First-principles data

When Ge3Si5 (space group I-42m) is calculated with SevenNet-0 (machine-learned potential), the average volume per atom is 21.5 Å3/atom.